Q: What does r²SCAN give for the (10-10) surface of Zn3Al2Te6 [R3] (remark: may be polar)?
A: The surface energy is 0.41 J/m2.

Task: estimate the r²SCAN result for the MgNiSnO$_{4}$ (110) surface [P4$_{1}$22].
Answer: surface energy 1.37 J/m2

Task: estimate the r²SCAN result for the (112) surface of tetragonal CaTiO3 [I4/mcm].
Answer: surface energy 1.19 J/m2

Task: estimate the r²SCAN+rVV10 result for the elpasolite Cs$_{2}$NaYF$_{6}$ (110) surface [Fm$\bar{3}$m].
Answer: surface energy 0.50 J/m2

Q: What does r²SCAN give for the Sc$_{4}$SiS$_{2}$ (011) surface [Cmcm]?
A: The surface energy is 1.09 J/m2.

Q: What does r²SCAN give for the (311) surface of Ca6Zn2N [Fm-3m]?
A: The surface energy is 0.62 J/m2.

Q: What does r²SCAN+rVV10 give for the Cu$_{2}$ZnSiTe$_{4}$ (101) surface [I$\bar{4}$]?
A: The surface energy is 0.53 J/m2.

Task: estimate the r²SCAN+rVV10 result for the ordered PbSe$_{0.75}$S$_{0.25}$ (210) surface [P4/mmm].
Answer: surface energy 0.42 J/m2

Task: estimate the r²SCAN+rVV10 result for the (211) surface of chalcopyrite CdGeP2 [I-42d].
Answer: surface energy 0.95 J/m2

Q: What does r²SCAN+rVV10 give for the P$_{4}$O$_{7}$Se (110) surface [P2$_{1}$/c]?
A: The surface energy is 0.14 J/m2.

Task: estimate the r²SCAN+rVV10 result for the (100) surface of zinc-blende CdS [F-43m].
Answer: surface energy 0.74 J/m2

Q: What does r²SCAN give for the D03 Fe$_{3}$Ga (210) surface?
A: The surface energy is 2.00 J/m2.

Q: What does r²SCAN give for the PdSe (101) surface [P4$_{2}$/mbc]?
A: The surface energy is 0.76 J/m2.

Task: estimate the r²SCAN result for the CoZnGa (111) surface [Pmmm].
Answer: surface energy 1.55 J/m2

Q: What does r²SCAN give for the (102) surface of orthorhombic Sr2Si [Pnma]?
A: The surface energy is 0.69 J/m2.

Q: What does r²SCAN give for the Ca$_{2}$BiMnO$_{6}$ (010) surface [P2$_{1}$/c] (remark: perhaps lowered by a distortion)?
A: The surface energy is 0.70 J/m2.